* substitutional Ru on the Al site of the Σ9(221)[1-10] symmetric tilt grain boundary in CsCl-type RuAl, areal solute density 1.25 atoms/nm²: r2SCAN (remark: not checked against measurements) E_seg at the most stable site vs. the same site type in bulk RuAl (negative if bound) -0.22 eV